{"compound": "Y3Cu2Al9", "space_group": "Immm", "system": "(001) surface", "method": "DFT (r2SCAN)", "specific surface energy [J/m²]": 1.38}
{"compound": "rhombohedral MnFe6Co(01-12)", "space_group": "R-3m, No. 166", "method": "DFT (r2SCAN)", "specific surface energy [J/m²]": 2.60}
{"compound": "tetragonal CaHgMo2O8(213)", "space_group": "I-4, No. 82", "method": "DFT (r2SCAN)", "specific surface energy [J/m²]": 0.56}
{"compound": "orthorhombic Ac2HfS5(101)", "space_group": "Pnma, No. 62", "method": "DFT (r2SCAN)", "specific surface energy [J/m²]": 0.73}
{"compound": "monoclinic PtIn(510)", "space_group": "C2/m, No. 12", "method": "DFT (r2SCAN)", "specific surface energy [J/m²]": 1.06}
{"compound": "monoclinic Sr2Si3O8(20-1)", "space_group": "P21, No. 4", "method": "DFT (r2SCAN)", "specific surface energy [J/m²]": 0.93}
{"compound": "CaLa2ZrO6", "space_group": "Ibca", "system": "(110) surface", "method": "DFT (r2SCAN)", "specific surface energy [J/m²]": 0.96}
{"compound": "monoclinic Ca2Ni3O8(31-1)", "space_group": "C2/m, No. 12", "system": "spin-restricted", "method": "r2SCAN+U+rVV10", "specific surface energy [J/m²]": 1.28}
{"compound": "monoclinic TlIn2F7(201)", "space_group": "C2/m, No. 12", "method": "r2SCAN+rVV10", "remark": "perhaps lowered by a distortion", "specific surface energy [J/m²]": 0.49}
{"compound": "BaHgSe2", "space_group": "Pca21", "system": "(100) surface", "method": "r2SCAN+rVV10", "specific surface energy [J/m²]": 0.49}
{"compound": "SnSi9", "space_group": "P2/c", "system": "(10-1) surface", "method": "DFT (r2SCAN)", "specific surface energy [J/m²]": 1.38}
{"compound": "YPd4Cu6Au2", "space_group": "Cm", "system": "(010) surface", "method": "DFT (r2SCAN)", "specific surface energy [J/m²]": 1.52}
{"compound": "MoSi2N4", "space_group": "R3m", "system": "(11-20) surface", "method": "r2SCAN+rVV10", "specific surface energy [J/m²]": 3.57}
{"compound": "Hf2In2C", "space_group": "R-3m", "system": "(0001) surface", "method": "DFT (r2SCAN)", "specific surface energy [J/m²]": 0.75}
{"compound": "tetragonal Ir2GaGe2(110)", "space_group": "P-4c2, No. 116", "method": "DFT (r2SCAN)", "specific surface energy [J/m²]": 0.96}
{"compound": "orthorhombic Nd2HfBO2N3(010)", "space_group": "Pnma, No. 62", "method": "DFT (r2SCAN)", "specific surface energy [J/m²]": 0.76}
{"compound": "orthorhombic ordered Ta0.5Nb0.5B(012)", "space_group": "Pmn21, No. 31", "method": "DFT (r2SCAN)", "specific surface energy [J/m²]": 3.42}
{"compound": "NaTh2Ga2Ge2N2", "space_group": "R-3m", "system": "(0001) surface", "method": "r2SCAN+rVV10", "specific surface energy [J/m²]": 0.56}
{"compound": "SrCaI4", "space_group": "P212121", "system": "(301) surface", "method": "r2SCAN+rVV10", "remark": "perhaps lowered by a distortion", "specific surface energy [J/m²]": 0.32}
{"compound": "orthorhombic Zr3WRe5(112)", "space_group": "Cmcm, No. 63", "method": "DFT (r2SCAN)", "specific surface energy [J/m²]": 3.08}
{"compound": "rhombohedral SrScHf2N4(01-18)", "space_group": "R-3m, No. 166", "method": "DFT (r2SCAN)", "specific surface energy [J/m²]": 1.19}
{"compound": "monoclinic Ta2NbW5Os(201)", "space_group": "C2/m, No. 12", "method": "DFT (r2SCAN)", "specific surface energy [J/m²]": 3.53}
{"compound": "triclinic MoAs2Se(001)", "space_group": "P-1, No. 2", "method": "r2SCAN+rVV10", "specific surface energy [J/m²]": 0.55}
{"compound": "orthorhombic ordered Ga0.5Al0.5N(010)", "space_group": "Pmc21, No. 26", "method": "r2SCAN+rVV10", "specific surface energy [J/m²]": 2.15}